Simulation summary

Within GAM, a P-for-O substitution (PO) (3-fold site) in tilasite (CaMgAsO$_4$F) (with 12.5% phosphorus) is found to have a total magnetization of the cell of 1 μ_B and a largest atomic spin magnetic moment of 0.368 μ_B.
Na4LiRuO4 (C2) was studied in SevenNet-0 (machine-learned potential), where its atomic volume equals 13.9 Å³/atom.
Within DFT (PBEsol), ThNiPb (No. 216) is found to have a polycrystalline Poisson's ratio ν (Hill average) of 0.290, a v$_L$ (polycrystal) of 3.825 km/s, a transverse sound velocity v$_t$ of the polycrystalline aggregate of 2.082 km/s and a Debye temperature from elastic constants of 241.1 K.
Sn substituting for Si (site 1 of 3) in PtNi2Si3 (R3m) (1 in 12) was studied in DFT (PBEsol), where its electronic density of states near the Fermi level (within about 0.4 eV) equals 0.405 states/eV per atom.
a (110)-oriented SrLa$_5$In$_4$ surface (No. 123) (5.5 Å thick layer) was studied in optPBE-vdW (remark: doubtful: it includes the strain energy of another functional's geometry), where its surface energy per unit area equals 0.74 J/m2.
A free-standing 2D crystal of MoSeTe (No. 44) (1-layer) was studied in r²SCAN+rVV10+SOC, where its calculated smallest valence-to-conduction band gap at the same k-point equals 1.157 eV.
Within hybrid DFT (HSE06), a Ni-for-Pd substitution (NiPd) (4-fold site) in Sr$_2$Pd$_3$ZnSi$_4$ (No. 21) (1 in every 9 substituted) is found to have a ΔE$_{sub}$ of 0.96 eV.
A F-for-N substitution (FN) (next to 6 Zr) in ordered Hf$_{0.25}$Zr$_{0.75}$N (No. 123) (1 in every 16 substituted) was studied in DFT (r2SCAN), where its electronic density of states near the Fermi level (within about 0.4 eV) equals 0.343 states/eV per atom.
Within DFT (PBEsol), neutral P on the Pt site (PPt) in Y$_8$Pt$_3$PSe$_4$ (No. 166) (supercell size: 32 atoms, reference: pure elements) is found to have an energy of formation of -1.57 eV.
PdNiSi$_2$ (No. 11) was studied in DFT (PBEsol), where its transverse sound velocity v$_t$ of the polycrystalline aggregate equals 3.299 km/s and its Debye temperature from elastic constants equals 464.8 K.
The (100) surface of Cs2GeI4 (I4/mmm) (11.6 Å film) was studied in DFT (LDA), where its calculated bandgap equals 1.11 eV.
a (001)-oriented Cu$_4$MnTe$_4$ surface (No. 121) (5.9 Å thick layer) was studied in PBEsol+SOC, where its total magnetic moment per atom equals 0.37 μB/atom.
A S-for-I substitution (SI) (site 1 of 2) in H$_2$I$_3$ (No. 43) (1 in every 18 substituted) was studied in optPBE-vdW (remark: doubtful), where its electronic density of states near the Fermi level (within about 0.4 eV) equals 0.438 states/eV per atom.
Within PET-MAD-S 1.6 (machine-learned potential), a neutral N vacancy (VN) (next to 6 In) in YIn$_3$N$_4$ (No. 221) (supercell size: 32 atoms, reference: pure elements) is found to have an energy of formation of 1.34 eV.
Within r²SCAN+D3(BJ)-ATM, a Se-for-O substitution (SeO) (next to 4 Y) in Y$_6$MoO$_{12}$ (No. 148) (1 in every 36 substituted) (remark: doubtful: it includes the strain energy of another functional's geometry) is found to have a ΔE$_{sub}$ of 5.97 eV.
CuMoO$_4$-III was studied in DFT (r2SCAN) (remark: not the ground state), where its largest atomic spin magnetic moment equals 0.686 μ_B.